Q: What does PBEsol on HSE06 geometries give for the Vac_B-Si_B associate in c-boron nitride (charge -1, spin 1/2, about Cs symmetry, nucleus: N with 4 B at 1.56 to 1.58 Å, 2.43 Å from the atom with the most spin, mean of 2 alike)?
A: The isotropic ¹⁴N hyperfine coupling a is 6.71 MHz, the axial ¹⁴N hyperfine coupling b (A∥ = a + 2b) is 2.48 MHz, the quadrupole coupling eQVzz/h of ¹⁴N is 0.08 MHz and the net spin on the atom (in its Voronoi cell) is 0.040 electrons.

Q: What does LC-ωPBE-D3(BJ)/SMD//B3LYP-D4 give for the aqueous cleavage of the Si-O bond of SiH2(SiH3)-OH (a cluster model of silicon) by OH⁻ (1 M etchant, 3 more waters treated explicitly, associative channel) (remark: this method missed its lab check; the change with temperature is unreliable)?
A: The log10 of the Eyring rate per bond in s⁻¹ (80 °C, 1 mol/L of etchant) is 4.2.